DFT results

formula  space group  case  method  remark  electron affinity [eV]
Sn2HfS2Se4  -  2D sheet  r²SCAN  -  5.55
WAlLaO6  P312  (11-20) facet, 10.1 Å thick layer  HISS+SOC  -  3.61
Sn3CdSe4  R-3m  (10-10) facet, 6.0 Å thick layer  PBEsol  -  4.68
Al2BP3  -  film, in (100) orientation,, ~7 Å thick, indexed on the ordered crystal's axes  PBEsol  -  4.77
InGa3Se3S  -  neutral S vacancy in a sheet, 48-atom cell  r²SCAN  doubtful  4.55
Sn2Pb2MgSe5  Imm2  (010) facet, 12.0 Å thick layer  HSE06  -  3.35
ScY2N3  P-3m1  (11-20) facet, 10.0 Å thick layer  PBEsol  -  2.48
scandium triiodide (ScI3)  R-3  2D sheet, 1-layer  LDA  -  4.35
Eu2O2S  P-3m1  (10-11) facet, 8.9 Å thick layer  HISS  doubtful  1.33
platinum(IV) sulfide (PtS2)  -  2D sheet  HSEsol  -  4.42
SnCd3Se4  I-42m  (100) facet, 9.4 Å thick layer  HSE06  -  5.05
CuAsTe3  Cmc21  (100) facet, 8.5 Å thick layer  HISS  -  4.23
ordered In0.2Ga0.6Al0.2P  Cm  (010) facet, 5.9 Å thick layer  LDA  -  5.09
ThCs2I6  Fm-3m  (111) facet, 13.7 Å thick layer  PBEsol  -  2.77
SnVHf2S8  P2/m  2D sheet, layer count 2  HISS  -  6.02
BaSrCdPBi  Cmc21  (100) surface, 9.2 Å film  HISS  -  2.76
MgRb2Cl2I2  I4/mmm  (100) facet, 7.6 Å thick layer  r2SCAN+rVV10  -  1.67
GaInTe3  P21/c  (001) facet, 22.1 Å thick layer  rMS-RPBEl  -  4.09
strontium nitride fluoride (Sr2NF)  -  film, in (001) orientation,, approximately 13 Å thick  r²SCAN  -  1.32
ordered In0.8Ga0.2P0.8As0.2  Imm2  (010) facet, 8.2 Å thick layer  r²SCAN  -  3.94
ordered CdSn0.5Si0.5As2  I-4  (100) facet, 14.9 Å thick layer  HSE06  -  3.72
BiCaLi  Pnma  (100) facet, 3.8 Å thick layer  r2SCAN+D3(BJ)-ATM  -  1.77
HgPH3  P21/m  2D sheet, layer count 3  HISS+SOC  -  2.80
ordered Ga0.5Al0.5P0.5As0.5  P3m1  (11-20) facet, 3.9 Å thick layer  TASK  -  3.09